We ran vdW-DF-C09 on Zn_{Mg} in MgBaF4 (space group Cmc2_1) (substituted fraction x = 1/4) (remark: doubtful: it includes the strain energy of another functional's geometry) and found that its energy of substitution is 3.72 eV.